With DFT (PBEsol), we obtain for lutetium scandium aluminum oxide (Lu$_{2}$ScAlO$_{6}$) in R$\bar{3}$, no. 148 a volume of 11.2 A^3/atom.